LiMnO2 (Cm)
functional: r2SCAN
magnetic moment: 0.00 μB per atom

TlMo2Cl7 (P-1)
functional: r2SCAN+rVV10
magnetic moment: 0.00 μB per atom

Rb3YF6 (P21/c)
functional: PBEsol
magnetic moment: 0.00 μB per atom

Co4Be2AlB (I4/mmm)
functional: r2SCAN
magnetic moment: 0.00 μB per atom

iron monoxide (FeO) (Amm2)
functional: r2SCAN+U
magnetic moment: 0.00 μB per atom

CeU2O6 (I4/mmm)
functional: r2SCAN+U
magnetic moment: 0.44 μB per atom

Li2AlCrO4 (P2/m)
functional: r2SCAN+U
magnetic moment: 0.00 μB per atom

RaThTi2O6 (P21)
functional: r2SCAN+U
magnetic moment: 0.20 μB per atom